* trimethylsilylated α-cristobalite SiO2(101) (2.4 OSiMe3/nm², 2.4 OH/nm²), F atom (bonded to Ta) of intact adsorbed TaF5, coverage 0.61 × 10¹⁴ cm⁻²: HSE06 ΔSCF on r2SCAN+rVV10 geometries (remark: its lab check passed, but had no case like this; one of several forms of this termination) F 1s core-level binding energy (CLBE, from the surface's pre-adsorption vacuum level, aligned to one measured peak) 691.53 eV
* cubic CoAl (space group Pm-3m), strained along the (110) plane normal, no lateral cell relaxation: r²SCAN (remark: not checked against measurements; run without spin, though a magnetic state lies lower at the highest stress; in r2SCAN an instability sets in before the peak) theoretical strength σth without Poisson contraction (uniaxial strain, first Cauchy stress peak) 39.7 GPa, critical engineering strain εc at peak tensile stress 24 %, ideal strength normalized by the longitudinal modulus 0.099
* α-Al2O3 (space group R-3c), Ni on Al's site, net spin 2 μB at charge -1 and 1 μB at charge -2: HISS (remark: such values missed their lab check) ΔE_rel at q = -1, initial geometry q = -2 1.62 eV, Huang–Rhys factor in charge state -1, starting from the geometry of charge state -2 31, ħω_eff, charge state q = -1, along the -1/-2 configuration coordinate 44 meV, ΔE_rel at q = -2, initial geometry q = -1 1.50 eV, Huang–Rhys factor in charge state -2, starting from the geometry of charge state -1 33, ħω_eff, charge state q = -2, along the -1/-2 configuration coordinate 37 meV
* rhombohedral ZnInGaO4 (space group R3m), vanadium dopant on a Zn site, orientationally averaged, ordered configuration, 1×10²⁰ cm⁻³ defects in the +1 charge state with 2 unpaired electrons each, without scattering by free carriers: r2SCAN + T-matrix and Boltzmann transport (remark: this method missed its lab check on dopants that give free carriers; the defect's scattering is probably a little low; leaves out scattering by the defect's spin or reorientation; the real, disordered material conducts heat much less well; probably a little high, from the phonon mesh) relative lowering of the 300 K lattice thermal conductivity 5.0 %, increase in thermal resistivity at 300 K 2.2 m K/kW
* Mo(110), with half a layer of O in threefold hollows (2×1), one impact of a neutral 50 eV Ar atom, incident at 75° from the normal, on a line that passes 1.74 Å from O 1.1 Å above the top and 1.92 Å from O 1.1 Å above the top, slab at 0 K: r2SCAN molecular dynamics (remark: one trajectory, not a mean) Ar projectile depth at deepest penetration (from the topmost host atom, positive downward) -2.36 Å, projectile–Mo d_min over the whole run 2.58 Å, projectile–O d_min over the whole run 1.66 Å, maximum Mo recoil energy in the slab 2.13 eV, maximum O recoil energy in the slab 4.33 eV
* 4H-SiC, F in an interstitial position adjacent to a Ga dopant on a Si site, 4H polytype, charge -1, spin 1/2, on the hexagonal site of Si, about C1 symmetry, nucleus: C with 3 Si at 1.85 to 1.87 Å and 1 Ga at 1.93 Å, 3.45 Å from the atom with the most spin: HSE06 (remark: this charge is never the stable one) ¹³C Fermi contact term a 10.4 MHz, ¹³C anisotropic hyperfine parameter b (A∥ = a + 2b) 4.99 MHz, spin-up minus spin-down electron count in the atom's Voronoi cell 0.045 electrons, s-projected spin magnetization within the atom's PAW sphere 0.002 electrons, Np↑ − Np↓ in the atom's PAW sphere 0.026 electrons
* amorphous indium gallium oxide with an atomic In:Ga ratio of 3:1, In atom (bonded to 5 O and 1 H; to 5 O without the defect; 2.26 Å from the defect) at an O vacancy holding one H (charge +1; as H on metal; the missing O was bonded to 4 In; nearest metals In at 2.2 Å, In at 2.3 Å, In at 2.3 Å, In at 2.4 Å and In at 3.6 Å): HSE06 on r2SCAN geometries (remark: such values missed their lab check, which had only other elements; a learned potential made the glass) ¹¹⁵In NQCC (C_Q) -343 MHz
* the gas-phase protolysis AlH(CH3)2 + CH3CH(CH3)OH → Al(CH3CH(CH3)O)(CH3)2 + H2: transition-state theory with Eckart tunneling on ωB97M-V//ωB97X-D3(BJ) (remark: this method missed its lab check on rates; overstated, as the saddle lies below the reactants) log10 of the fraction of collisions leading to reaction at 100 °C (high-pressure limit) -1.4, log10 of the fraction of collisions leading to reaction at 200 °C (high-pressure limit) -2.4, log10 of the fraction of collisions leading to reaction at 300 °C (high-pressure limit) -3.0, log10 of the fraction of collisions leading to reaction at 400 °C (high-pressure limit) -3.5
* orthorhombic (Pca2_1) HfO2(001) ferroelectric capacitor with N-terminated NbN(111) electrodes at zero bias, single-domain slab with 8 cation planes, rock-salt-structured NbN strained to match it, abrupt contacts, P = 0 for cubic fluorite: RPBE on r2SCAN+rVV10 geometries (remark: the same calculation in r2SCAN+rVV10 missed its lab check; an electrode reconstructed; includes any change in the interface's bonding) ΔΦB for electrons (P away from electrode − P toward electrode) -1.38 eV
* amorphous indium gallium oxide with an atomic In:Ga ratio of 1:2, O atom (bonded to 3 Ga; 3.06 Å from the defect) at interstitial H (charge -1; as a hydroxyl; nearest metals Ga at 2.5 Å, In at 2.7 Å, Ga at 2.8 Å, Ga at 3.0 Å and In at 3.1 Å): HSE06 on r2SCAN geometries (remark: such values missed their lab check; a learned potential made the glass; metals trap two of the electrons, and in HSE06 such forms are almost never as stable as charge +1) electric quadrupole coupling constant C_Q of the O-17 nucleus 5.66 MHz
* tetragonal Ti2N (space group P42/mnm), (100) cleavage, anti-rutile-type structure, cut between atomic planes 0.46 Å apart, with Ti outermost on both sides: r²SCAN (remark: r2SCAN probably overstates the clean faces' magnetism) cleavage stress σ at an opening of 1.4 Å (unrelaxed) 19.1 GPa, cleavage stress σ at an opening of 1.9 Å (unrelaxed) 11.6 GPa, cleavage stress σ at an opening of 2.6 Å (unrelaxed) 8.31 GPa, cleavage stress σ at an opening of 3.6 Å (unrelaxed) 4.39 GPa
* amorphous indium zinc oxide with an atomic In:Zn ratio of 1:2, In atom (bonded to 4 O; to 5 O without the defect; 2.84 Å from the defect) at an O vacancy (charge 0; the missing O was bonded to 1 In and 3 Zn; nearest metals Zn at 1.5 Å, Zn at 1.7 Å, Zn at 1.8 Å, In at 2.8 Å and In at 2.9 Å): LAK on r2SCAN geometries (remark: such values missed their lab check, which had only other elements; a learned potential made the glass; the sign means little, as η is near 1) ¹¹⁵In NQCC (C_Q) -88 MHz